Ti(CH₃CH(CH₃)O)4/SiH₃N(CH₃)₂ thermal ALD process for TiSi₂ on Si-terminated TiSi₂(111) (C54 phase), doses: 10 Pa for 2 s then 100 Pa for 10 s, with 5 s purges by a mean-field microkinetic model on r2SCAN+rVV10//rev-vdW-DF2 (worse than guessing on published processes) (remark: this model missed its lab check; the model has no sink for the precursor's carbon, so any that stays limits growth; saturation is unsure, as dense layers rebuild the surface; no growth of TiSi2, with solid SiC favoured; that may be false, as this functional puts deposition too far uphill; not yet steady) => net Si growth per cycle (100 °C) 0.00 atoms/nm², net Ti growth per cycle (100 °C) 0.00 atoms/nm²
thermal ALD of TaSi2 on Si-terminated TaSi2(10-12) from TaCp(CO)4, then SiH4, then H2, doses: 10 Pa for 2 s then 100 Pa for 10 s then 100 Pa for 10 s, with 5 s purges by a mean-field microkinetic model on RPBE//rev-vdW-DF2 (worse than guessing on published processes) (remark: this model missed its lab check; the model has no sink for the precursor's carbon, so any that stays limits growth; saturation is unsure, as dense layers rebuild the surface; no growth of TaSi2; that may be false, as this functional puts deposition too far uphill) => net Si growth per cycle (100 °C) 0.00 atoms/nm², net Ta growth per cycle (100 °C) 0.00 atoms/nm², net Si growth per cycle (200 °C) 0.00 atoms/nm², net Ta growth per cycle (200 °C) 0.00 atoms/nm², net Si growth per cycle (300 °C) 0.00 atoms/nm², net Ta growth per cycle (300 °C) 0.00 atoms/nm²
thermal ALD of WSi2 on Si-terminated tetragonal WSi2(112) from WCl6, then SiCl4, then H2, doses: 10 Pa for 2 s then 100 Pa for 10 s then 100 Pa for 10 s, with 5 s purges by a mean-field microkinetic model on RPBE//rev-vdW-DF2 (worse than guessing on published processes) (remark: this model missed its lab check; some by-products' volatility is assumed; saturation is unsure, as dense layers rebuild the surface; etching; that may be false, as this functional puts deposition too far uphill) => net Si growth per cycle (400 °C) -4.3 atoms/nm², net W growth per cycle (400 °C) -2.1 atoms/nm²